- ZnAg₂Tc [P-3m1, #164]: r²SCAN crystallographic density Dx 10.08 g cm⁻³, energy relative to the most stable decomposition products 46 meV atom⁻¹, cohesive energy (E_coh) 3.38 eV/atom, total density of states (TDOS) at EF 0.33 per eV per atom
- Fe₂Ta₃Si [C2, #5]: r²SCAN crystallographic density Dx 13.11 g cm⁻³, energy relative to the most stable decomposition products 31 meV atom⁻¹, cohesive energy (E_coh) 6.64 eV/atom, total density of states (TDOS) at EF 0.59 per eV per atom
- Ti₂MgCN₂ [P-3m1, #164]: PBEsol crystallographic density Dx 4.54 g cm⁻³, energy relative to the most stable decomposition products 55 meV atom⁻¹, total density of states (TDOS) at EF 0.12 per eV per atom
- Mn2CoGa2 [I4/mmm]: r²SCAN crystallographic density Dx 7.71 g cm⁻³, energy relative to the most stable decomposition products 98 meV atom⁻¹, cohesive energy (E_coh) 3.52 eV/atom, total density of states (TDOS) at EF 0.28 per eV per atom